Calculated properties

MACE-MPA-0 (machine-learned potential) predicts that HfZrGe (space group P4/nmm) (remark: without LO-TO splitting) has a maximum zone-center phonon frequency (no LO-TO splitting) of 186 1/cm.